Computed values

crystal	space group	case	functional	a-axis ρ₀λ figure of merit in the constant-mean-free-path approximation [×10⁻¹⁶ Ω m²]	ρ₀λ product along b (constant mean free path approximation) [×10⁻¹⁶ Ω m²]	(ρ₀λ)_c, constant mean free path [×10⁻¹⁶ Ω m²]	ρλ (constant λ, from direction-averaged σ) [×10⁻¹⁶ Ω m²]
orthorhombic Pd3Ti2	No. 63	r2SCAN structure, axes c < b < a	HSE	26.2	15.7	15.1	17.9
HfWSi	Pnma	r2SCAN structure, axes b < a < c	GGA-PBEsol	15.7	25.4	20.4	19.7